gaseous AsH2(OEt), name: ethoxyarsine
functional: ωB97X-D3(BJ)
Hirshfeld charge on As: 0.22 e
partial charge (Hirshfeld) per terminal H on the central As: -0.03 e
net Hirshfeld charge on the ethoxide ligand: -0.17 e

gas-phase DEA pathway of HfCl₃(OH) with HfCl₃⁻ as the ionic fragment and OH as the neutral fragment
functional: CCSD(T)//ωB97X-D3(BJ)
remark: not checked against measurements
thermochemical onset at 0 K: 4.36 eV

Ni impurity at the (112̄1) symmetric tilt boundary with [11̄00] tilt axis in hexagonal close-packed Ru, solute on the most highly compressed Ru site, 0.84 nm² of boundary per solute atom
functional: r2SCAN
remark: this method missed its lab check
segregation energy relative to a substitutional site in bulk Ru (negative = favorable segregation): -0.15 eV

rutile SnO₂, F interstitial defect
functional: r2SCAN
remark: the guest may have taken a host atom's site
fluorine Bader net charge at a total defect charge of +1: -0.79 e

Si2N2O (Cmc21), F on O's site next to O on N's site, in its lowest form at each charge
functional: HSE06
remark: the pair may not be bound; not checked against measurements
relaxation volume at charge +2, Fermi level at the top of the valence band: -5.0 Å³
ΔV_rel (q = +2, E_F = E_C): 13.5 Å³
dΔE_f/dε for (001) in-plane biaxial strain (positive in tension), q = +2, ε_F = 0 at the VBM: 89 meV/%
formation energy change per unit tensile strain under [100] uniaxial stress, q = +2, E_F at the valence band maximum: 74 meV/%

an isolated pair of neutral Ga and Hf atoms, lowest electronic state found
functional: scalar-relativistic r²SCAN
energy gap between the two lowest electronic configurations found at 2 Å: 0.13 eV
energy gap between the two lowest electronic configurations found at 2.2 Å: 0.01 eV
energy gap between the two lowest electronic configurations found at 2.4 Å: 0.03 eV

gas-phase dissociation InMe2F⁺ → InMe2 + F⁺
functional: ωB97M-V//ωB97X-D3(BJ)
remark: not checked against measurements
dissociation energy at 0 K: 13.55 eV

the reaction SiOH* → OH* + Si* on Mo(321)
functional: harmonic transition-state theory on r²SCAN+rVV10//rev-vdW-DF2
remark: the same calculation in rev-vdW-DF2 missed its lab check on barriers
log10 of the forward rate constant in s⁻¹ at 200 °C: 11.1
log10 of the forward rate constant in s⁻¹ at 300 °C: 11.4
log10 of the forward rate constant in s⁻¹ at 400 °C: 11.6
log10 k_b (s⁻¹ per site, unit coverages) at 300 °C: 2.2

6-cation-layer unsupported (112) slab of anatase TiO₂ (space group I41/amd), 1 HF adsorbed on each surface per 29 Å² cell
functional: r²SCAN on r²SCAN+rVV10 geometries
remark: not checked against measurements; these methods wrongly put other TiO2 phases below rutile
excess energy over bulk rutile (space group P42/mnm) and isolated HF at 0 K: -11.8 meV per cation
energy of the parent bulk crystal relative to bulk rutile (P42/mnm): -42.5 meV per cation

bare Cu(100), ordered monolayer of the sulfonic acid C18H38O3S (R-SO3H → RSO3* + ½ H2, R = octadecyl), 5.26 molecules per nm², 2 per cell
functional: optB88-vdW on rev-vdW-DF2 geometries
remark: this kind of calculation missed its lab check; such changes were mostly too negative; noisy by about 0.05 eV
work function shift ΔΦ on coating: -0.59 eV

otherwise H-covered 4H-SiC(0001) with bilayer steps, reaction CH3* + H* → CH4(g) (recombinative desorption) at an atom of a step's edge and the lower terrace's nearest (C-CH3 and Si-H), 2.62 nm² cell
functional: transition-state theory on rev-vdW-DF2//r²SCAN+rVV10
remark: r2SCAN+rVV10 missed its lab check on barriers; a state with two lone dangling bonds may have a lower, spin-polarized form
decadic logarithm of the kinetic constant for passing over the barrier, k in s⁻¹, at 1100 °C: 4.1
decadic logarithm of the kinetic constant for passing over the barrier, k in s⁻¹, at 1350 °C: 5.9
decadic logarithm of the kinetic constant for passing over the barrier, k in s⁻¹, at 1600 °C: 7.3

[Ru(H₂O)₆]³⁺(aq) + C₄H₄O₅²⁻(aq) ⇌ [Ru(C₄H₄O₅)(H₂O)₄]⁺(aq) + 2 H₂O, ligand, in any protonation state: L-malate
functional: ωB97M-V/SMD//B3LYP-D4 with no outer waters
remark: this method missed its lab check; the method's mean absolute error on like measurements is 8.1 log units
base-10 logarithm of the binding constant K at 25 °C: 28.5
ΔG°_rxn(25 °C): -162.8 kJ/mol

Si(100)-(2×1), with one H on each dimer atom, TiBr4 adsorbed, 1.18 nm² cell, gas at 10 Pa
functional: transition-state theory on optB88-vdW//r²SCAN+rVV10
remark: not checked against measurements
common logarithm of the fraction of sites occupied by the intact molecule at equilibrium at 250 °C, disregarding reactions: -8.6

reaction Si(CH3)(N(C(CH3)(NCH3))(CH3))* → Me-amd* + SiCH3* on Ir(111), Me-amd: N,N'-dimethylacetamidinate
functional: harmonic transition-state theory on r²SCAN+rVV10//rev-vdW-DF2
remark: the same calculation in rev-vdW-DF2 missed its lab check on barriers
log10 of the forward rate constant in s⁻¹ at 200 °C: 10.5
log10 of the forward rate constant in s⁻¹ at 300 °C: 11.0
log10 of the forward rate constant in s⁻¹ at 400 °C: 11.3
log10 k_b (s⁻¹ per site, unit coverages) at 300 °C: 6.2

H_i near the SiO₂/GaN interfaces (polar faces of GaN), Ga-polar (0001) GaN/SiO₂ interface #1, site 5.0 Å into GaN, 1-fold coordinated to N at q = +1, 3-fold to Ga at q = -1
functional: TASK
remark: one site in one model; the same calculation in HSE06 missed its lab check
effective correlation energy U for defect charge q = 0: -2.21 eV

methylated amorphous SiO₂ as a model for SiOCH, with 2.8 Si–CH₃ nm⁻² and 1.4 OH nm⁻², reaction O-H* + RuCpEt(CO)2 → O-RuEt(CO)2* + CpH (RuCpEt(CO)2 = dicarbonyl(cyclopentadienyl)(ethyl)ruthenium) at a full inhibitor layer of (dimethylamino)trimethylsilane (bound by SiMe3(NMe2) + H* → SiC3H9* + C2H7N; 0.7 per nm²), at a gas pressure of 10 Pa, in a 1.45 nm² simulation cell
functional: transition-state theory on ωB97M-V//r²SCAN+rVV10
remark: not checked against measurements; one patch of a glass that a learned potential made; the slab may have a lower form; with estimated vibrations
Arrhenius activation energy of the reaction from the adsorbed state at 250 °C: 1.90 eV
log10(k/s⁻¹) from the adsorbed state at 250 °C: -5.9
decadic logarithm of the reverse reaction rate constant, k in s⁻¹, at 250 °C: 7.6
E_a for desorption of the gaseous product (Arrhenius, 250 °C): 0.98 eV
lg(k_des/s⁻¹) for gaseous product desorption, T = 250 °C: 8.0
log10 of the probability of reaction per gas-surface collision at 250 °C: -18.3

amorphous InGaZnO4 (cooled at 3 K/ps), Ga atom (bonded to 4 O; 3.92 Å from the defect) at an O vacancy holding one H (charge +1; as H on metal; the missing O was bonded to 2 Ga and 1 Zn; nearest metals Ga at 1.7 Å, Zn at 1.8 Å, Ga at 2.1 Å, Zn at 3.6 Å and In at 3.6 Å)
functional: r2SCAN
remark: not checked against measurements; a learned potential made the glass; includes a lasting rearrangement of the glass; without the cell's charged background, about 0.2 eV higher per unit of positive charge; with the core hole its sign may differ
Ga 1s binding energy shift without final-state effects, relative to the Ga average in the defect-free film: 0.30 eV
ΔE_B(Ga 1s, initial state) with respect to the same site in the defect-free cell: -0.09 eV

gaseous TiCl2(OEt), name: dichloro(ethoxo)titanium
functional: B2GP-PLYP-D3(BJ)//ωB97X-D3(BJ)
remark: not checked against measurements
vertical ionization potential: 8.08 eV
adiabatic ionization potential: 7.82 eV
vertical electron affinity: 0.70 eV
EA_ad: 1.20 eV
anion VDE: 1.66 eV

clean Si(001)-2×1, strained by +3.0% in its plane, with its top layer of As, reaction 2 As (top layer) → As2(g) + a dimer vacancy (desorption of a group V dimer) at the two atoms of one dimer (bare As and bare As), surface supercell of 2.51 nm²
functional: RPBE//r²SCAN+rVV10
remark: not checked against measurements; for the first to leave a perfect terrace; no saddle was found
activation energy: 5.26 eV

diamond (C), substitutional Sn, charge-state-specific ground-state geometry
functional: HSE06
Ω_rel at q = 0: 16.5 Å³
strain derivative of the formation energy in charge state 0 under tensile biaxial strain in the (001) plane: -853 meV/%
slope of defect formation energy vs. axial tensile strain, uniaxial stress in the [110] direction, q = 0: -422 meV/%

Sr-doped anatase TiO₂ with 1 Sr substituting for Ti and 1 oxygen vacancy per 8 formula units, space group P1, fully optimized lattice, most stable atomic arrangement found, axes referred to ideal anatase with a ≤ b
functional: LDA
remark: the same calculation in PBEsol on the r2SCAN+rVV10 structure missed its lab check; the anatase cell is probably only metastable; the anatase cell is partly reconstructed
ε_∞ along a: 5.87
b-axis optical permittivity: 5.28
electronic (ion-clamped) permittivity along c: 5.60

monoclinic Ga₂O₃, Mo interstitial defect
functional: DD-RSH-CAM
remark: a lower state may be missing; less sure for a partly filled d or f shell; an unsure finite-size correction; the host's gap may be too wide; this method missed its lab check
(5+/6+) CTL above the VBM: 1.52 eV
(5+/6+) CTL below the CBM: 4.22 eV

an isolated pair of neutral Mg and I atoms, lowest electronic state found, spin-unrestricted
functional: scalar-relativistic r²SCAN
expectation value of S² at a separation of 0.2 Å: 0.75
expectation value of S² at a separation of 0.25 Å: 0.75
expectation value of S² at a separation of 0.3 Å: 0.75
expectation value of S² at a separation of 0.35 Å: 0.75
expectation value of S² at a separation of 0.4 Å: 3.76
expectation value of S² at a separation of 0.45 Å: 3.76

Zn and Ti co-doped wurtzite Al₀.₆₇Sc₀.₃₃N (4.17% and 4.17% of cation sites, respectively), zero pressure, single Al₂₈Sc₁₆Ti₂Zn₂N₄₈ SQS realization, lowest switching path found with all atoms free to move independently, 48 f.u.
functional: r²SCAN+rVV10
average volume per cation in the transition-state structure: 22.06 Å³
saddle-point c/a ratio: 1.250
calculated energy gap (at the transition state): 1.43 eV

Cr-substituted polar orthorhombic ZrO₂ with Cr on 18.8% of cation sites and 4.69% of the O sites vacant to compensate it, cell and ions relaxed to zero stress, single Zr₂₆Cr₆O₆₁ SQS cell
functional: PBEsol
remark: not checked against measurements
unit-cell parameter a: 5.183 Å
unit-cell edge b: 5.032 Å
cell length c: 5.050 Å

gaseous Ni(PF3)3, name: tris(trifluorophosphine)nickel
functional: binary-encounter-Bethe (BEB) theory on Hartree-Fock orbitals with an ωB97M-V threshold
remark: not checked against measurements; its ionization threshold is unsure; Hartree-Fock's electronic state may differ from DFT's
maximum total electron ionization cross section σ_max: 17.8 Å²
electron energy E_max at peak ionization cross section: 122 eV

Rh (Fm3̄m), stretched along [111] with all other stress components relaxed to a constant 8 GPa hydrostatic pressure, stress and strain in excess of their hydrostatic values
functional: r2SCAN
remark: run without spin, though a magnetic state lies lower at the highest stress; past the first instability in r2SCAN
Cauchy stress at 25% tensile strain: 46.3 GPa
Cauchy stress at 27.5% tensile strain: 45.3 GPa

Ruddlesden-Popper Sr2TiO4 with 4 Pb for Sr in 4 formula units, lowest arrangement found, stress-free, space group P21/m, the ideal Ruddlesden-Popper cell's axes a ≤ b, single domain at 0 K and fixed strain
functional: LDA
remark: the same calculation in r2SCAN+rVV10 missed its lab check
secant permittivity along a between ±1 MV/cm: 56.3
induced polarization along the a axis at E = 1 MV/cm: 4.90 μC/cm²
stored energy density at 1 MV/cm along a: 2.43 J/cm³

gas-phase dissociative electron attachment e⁻ + AlCl2(NEtMe) → AlCl2⁻ + NEtMe
functional: B2GP-PLYP-D3(BJ)//ωB97X-D3(BJ)
remark: not checked against measurements
thermochemical onset at 0 K: 1.74 eV

gas-phase dissociative ionization e⁻ + SnMe2F → SnMe2⁺ + F + 2 e⁻
functional: CCSD(T)//ωB97X-D3(BJ)
remark: not checked against measurements
thermochemical onset at 0 K: 11.78 eV

gas-phase reaction SiCl2(OiPr)2 → SiCl(OiPr)2 + Cl
functional: a collision-limit estimate on PBE0-D3(BJ)
remark: not checked against measurements
log10 of an upper bound on the high-pressure rate constant in s⁻¹ at 200 °C: -34.3
log10 of an upper bound on the high-pressure rate constant in s⁻¹ at 300 °C: -25.2
log10 of an upper bound on the high-pressure rate constant in s⁻¹ at 400 °C: -18.7

gaseous GeH2(OH)2, name: dihydroxygermane
functional: CCSD(T)//ωB97X-D3(BJ)
remark: not checked against measurements
vertical ionization potential: 11.55 eV
adiabatic ionization potential: 10.78 eV